{"formula": "the gas-phase dissociative electron attachment e⁻ + Zn(OH)2 → Zn(OH) + OH⁻", "xc": "B2GP-PLYP-D3(BJ)//ωB97X-D3(BJ)", "remark": "not checked against measurements", "thermochemical onset at 0 K [eV]": 2.45}
{"formula": "the gas-phase dissociative electron attachment e⁻ + BCl2Br → BClBr⁻ + Cl", "xc": "CCSD(T)//ωB97X-D3(BJ)", "remark": "not checked against measurements", "thermochemical onset at 0 K [eV]": 3.42}